According to PBE0-D3(BJ), the gas-phase reaction V(NHtBu)4 → V(NHtBu)3 + NHtBu has a V-N internuclear distance to the outgoing ligand in the undissociated reactant of 1.858 angstrom, a Σ(Wiberg-Mayer bond orders) to the leaving ligand of 0.97, a relaxed force constant of the breaking bond of 309 N/m, a total Bader charge of the departing ligand in the reactant complex of -0.50 e and an unrelaxed electronic dissociation energy of 336 kJ mol⁻¹.

At the PBE0-D3(BJ) level, the gas-phase reaction VO(NEt2)3 → VO(NEt2)2 + NEt2 shows a V-N internuclear distance to the outgoing ligand in the undissociated reactant of 1.852 angstrom, a Σ(Wiberg-Mayer bond orders) to the leaving ligand of 0.95, a relaxed force constant of the breaking bond of 332 N/m, a total Bader charge of the departing ligand in the reactant complex of -0.42 e and an unrelaxed electronic dissociation energy of 331 kJ mol⁻¹.

According to PBE0-D3(BJ), the gas-phase reaction V(NH2)4 → V(NH2)3 + NH2 has a V-N internuclear distance to the outgoing ligand in the undissociated reactant of 1.847 angstrom, a Σ(Wiberg-Mayer bond orders) to the leaving ligand of 1.02, a relaxed force constant of the breaking bond of 335 N/m, a total Bader charge of the departing ligand in the reactant complex of -0.51 e and an unrelaxed electronic dissociation energy of 350 kJ mol⁻¹.